{"formula": "PdPt2NiGe2", "sg": "P3m1", "case": "+3% uniaxial strain along [1-100], other dimensions held", "xc": "MACE-MPA-0 (machine-learned potential)", "E_strained − E_unstrained [meV per atom]": 8.555, "tension-positive uniaxial stress [GPa]": 5.725}
{"formula": "tiemannite (mercury selenide)", "case": "+4.5% shear strain between [001] and [110]", "xc": "WC", "E_strained − E_unstrained [meV per atom]": 3.724, "shear component of the stress tensor [GPa]": 0.912}
{"formula": "C4H20Cl6Ir2O6", "sg": "P-1", "case": "+1.5% uniaxial strain along [100]", "xc": "rVV10", "E_strained − E_unstrained [meV per atom]": 0.162, "tension-positive uniaxial stress [GPa]": 0.321}
{"formula": "Ac2O3", "sg": "P-3m1", "case": "-1% biaxial strain in the (0001) plane", "xc": "PET-OMat-S (machine-learned potential)", "E_strained − E_unstrained [meV per atom]": 2.394, "direction-averaged in-plane stress σip (positive for tension) [GPa]": -2.100}
{"formula": "Pb2In2S3Po2", "sg": "P-3m1", "case": "+1.6% biaxial strain in the (0001) plane", "xc": "r²SCAN+rVV10", "E_strained − E_unstrained [meV per atom]": 3.246, "direction-averaged in-plane stress σip (positive for tension) [GPa]": 1.196}
{"formula": "intermetallic TiAu2", "sg": "I4/mmm", "case": "-1.5% biaxial strain in the (110) plane", "xc": "MACE-MPA-0 (machine-learned potential)", "E_strained − E_unstrained [meV per atom]": 9.514, "direction-averaged in-plane stress σip (positive for tension) [GPa]": -6.054}
{"formula": "CuBi2S3F", "sg": "P21/m", "case": "+2% uniaxial strain along [010], other dimensions held", "xc": "DFT-PBEsol", "E_strained − E_unstrained [meV per atom]": 1.000, "tension-positive uniaxial stress [GPa]": 1.048}
{"formula": "intermetallic Pd6AuCu", "sg": "P4/mmm", "case": "-2.4% uniaxial strain along [001]", "xc": "MACE-MPA-0 (machine-learned potential)", "E_strained − E_unstrained [meV per atom]": 1.916, "tension-positive uniaxial stress [GPa]": -1.574}
{"formula": "S", "sg": "P21/c", "case": "-1.2% uniaxial strain along [001]", "xc": "PET-OMAD-S+D3(BJ) (machine-learned potential)", "E_strained − E_unstrained [meV per atom]": 0.145, "tension-positive uniaxial stress [GPa]": -0.198}
{"formula": "intermetallic Y3PdZn2", "sg": "P4/mmm", "case": "-1.2% uniaxial strain along [001]", "xc": "PET-OMat-S (machine-learned potential)", "E_strained − E_unstrained [meV per atom]": 0.702, "tension-positive uniaxial stress [GPa]": -0.857}
{"formula": "chalcopyrite cadmium tin arsenide", "sg": "I-42d", "case": "+1.5% biaxial strain in the (001) plane", "xc": "AM05", "E_strained − E_unstrained [meV per atom]": 2.220, "direction-averaged in-plane stress σip (positive for tension) [GPa]": 0.985}
{"formula": "antifluorite magnesium germanide", "case": "+2% uniaxial strain along [001], other dimensions held", "xc": "SevenNet-0 (machine-learned potential)", "E_strained − E_unstrained [meV per atom]": 2.109, "tension-positive uniaxial stress [GPa]": 1.534}